First-principles data

r2SCAN meta-GGA gives the TaTiSi(311) surface (Fmmm, No. 69) a vacuum work function of 4.30 eV.
r2SCAN+rVV10 gives Zn3(AsO4)2·4H2O (P-1, No. 2) a shear modulus of 26 GPa and an elastic modulus of 67 GPa.
r2SCAN meta-GGA gives FeTi10Sb5 (I422, No. 97) a compression modulus of 125 GPa.
r2SCAN meta-GGA gives Ruddlesden–Popper Ti3La2Na2O10 a net magnetization of 0.00 μ_B/atom.
r2SCAN+rVV10 predicts that the ordered CdTe0.25Se0.75(001) surface (Pmm2, No. 25) has a γ_surf of 0.54 J m⁻².
r2SCAN meta-GGA predicts that NbAcO4 (I41/a, No. 88) has a compression modulus of 110 GPa.
r2SCAN+U predicts that Sr2MnSnO6 (Fm-3m) has a max. atomic moment of 2.58 μB, a magnetisation μ0M of 0.00 T and a ferromagnetic stabilization energy relative to the lowest competing magnetic order of -10 meV per magnetic atom.
HSE06 hybrid DFT gives CrIn3O6 (R-3, No. 148) a calculated energy gap of 2.98 eV.
r2SCAN meta-GGA gives HfN (P63/mmc, No. 194) a compression modulus of 274 GPa. In experiments on HfN (Fm-3m), the bulk modulus is 260 GPa.
r2SCAN meta-GGA gives the CsCl-type ZnZr(211) surface a γ_surf of 1.90 J m⁻².
r2SCAN+U gives Li4Ni3Sn3Nb2O16 (Cm) a shear modulus of 67 GPa and an elastic modulus of 173 GPa.
diffusion Monte Carlo on cohesion (with LDA's fixed nodes) predicts that CaBa2O3 (Fddd, No. 70) has an E_coh (DMC) of 5.21 eV per atom.
r2SCAN meta-GGA gives the (100) surface of Ti3MoRh (Cmcm) a γ_surf of 2.26 J m⁻².
G0W0 with the Bethe-Salpeter equation (from r2SCAN) predicts that BiLi3O4 (P2/c, No. 13) (remark: estimated for the indirect exciton, with the direct one at 3.34 eV) has a calculated G0W0+BSE optical gap of 3.20 eV.
r2SCAN meta-GGA gives CuAl8 (I4/mmm) a V/N of 15.4 Å3/atom.
r2SCAN+rVV10 gives the (331) surface of Cs2MoI6 (Fm-3m) a vacuum work function of 5.68 eV.